DFT results

Q: What does HSE06 give for Nb₂Fe (P-3m1, #164) (under an applied pressure of 2.5 GPa)?
A: The DOS within ~0.2 eV of EF is 0.335 states/eV per atom.

Task: estimate the HISS result for Sr₂Ir₃Cu (R-3m, #166).
Answer: DOS within ~0.2 eV of EF 0.663 states/eV per atom